Computed values

Th2MoO4(PO4)2 (space group C2/c, no. 15)
functional: r2SCAN+U
density: 3.94 g/cm³

Al2AsP (space group I-42d, no. 122)
functional: r2SCANh
theoretical lowest direct bandgap: 2.29 eV
density: 3.08 g/cm³
formation energy with respect to competing phases: 4 meV atom⁻¹

Nb2Rh4ZnGa (space group P4/mmm, no. 123)
functional: r²SCAN
E_f: -0.56 eV atom⁻¹

Y3Ge5 (space group Fdd2)
functional: r²SCAN
E_f: -0.77 eV atom⁻¹

cubic Fe3O4
functional: PBE
max. atomic moment: 3.40 μ_B
saturation magnetisation μ_0M_s: 0.63 T
absolute value of the spin polarization at EF: 100 %
energy of the lowest non-ferromagnetic order relative to the ferromagnetic state: -424 meV per magnetic atom
expt.: ordered moment 3.6 μB (single crystal, for Fe, 298 K, B (octahedral) site, possibly 1.2% Ti, room temperature uncertain), saturation magnetisation 0.603 T (bulk value)

Rb3LaF6 (space group P2_1/c, no. 14)
functional: r²SCAN
average volume per atom: 22.3 Å^3/atom

Na2CuAlP2 (space group Ibam, no. 72)
functional: HSE06
theoretical lowest direct bandgap: 2.18 eV

SmMnB2 (space group Pnma), compare: mixture
functional: PBEsol against the same mixture
PBEsol energy relative to the mixture of competing phases: 115 meV atom⁻¹